Simulation summary

Task: estimate the r2SCAN result for hexagonal GaLuO3 [No. 185].
Answer: Lu-projected ⟨ωph⟩ 143 cm-1, Ga-projected ⟨ωph⟩ 238 cm-1 and O-projected ⟨ωph⟩ 452 cm-1

Task: estimate the r2SCAN+U result for kanonaite (AlMnO5Si).
Answer: Mn-projected ⟨ωph⟩ 290 cm-1, Al-projected ⟨ωph⟩ 437 cm-1, Si-projected ⟨ωph⟩ 587 cm-1 and O-projected ⟨ωph⟩ 521 cm-1

Task: estimate the r2SCAN result for monoclinic Ag3Ir2LiO6 [No. 12].
Answer: mean phonon frequency 302 cm-1, Debye temperature from the mean phonon frequency 580 K, width of the widest forbidden frequency range between phonon bands 99 cm-1, zero-point vibrational energy (ZPVE) 56.3 meV per atom and cv at 298 K 0.299 J/(g K)

Q: What does r2SCAN give for monoclinic CrCuS3Sr [No. 11]?
A: The Sr-projected ⟨ωph⟩ is 114 cm-1, the Cu-projected ⟨ωph⟩ is 128 cm-1, the Cr-projected ⟨ωph⟩ is 215 cm-1 and the S-projected ⟨ωph⟩ is 246 cm-1.

Task: estimate the r2SCAN result for monoclinic PRu2Sb3 [No. 6].
Answer: Ru-projected ⟨ωph⟩ 190 cm-1, Sb-projected ⟨ωph⟩ 153 cm-1 and P-projected ⟨ωph⟩ 293 cm-1

Q: What does r2SCAN give for alpha-silver vanadium trioxide?
A: The Ag-projected ⟨ωph⟩ is 81 cm-1, the V-projected ⟨ωph⟩ is 391 cm-1 and the O-projected ⟨ωph⟩ is 407 cm-1.

Q: What does r2SCAN+rVV10 give for monoclinic C6H8MnO4 [No. 15]?
A: The Mn-projected ⟨ωph⟩ is 187 cm-1, the H-projected ⟨ωph⟩ is 1655 cm-1, the C-projected ⟨ωph⟩ is 864 cm-1 and the O-projected ⟨ωph⟩ is 504 cm-1.

Q: What does r2SCAN+U give for orthorhombic NiO4Pt [No. 65]?
A: The mean phonon frequency is 395 cm-1, the Debye temperature from the mean phonon frequency is 758 K, the width of the widest forbidden frequency range between phonon bands is 23 cm-1, the zero-point vibrational energy (ZPVE) is 73.5 meV per atom and the cv at 298 K is 0.342 J/(g K).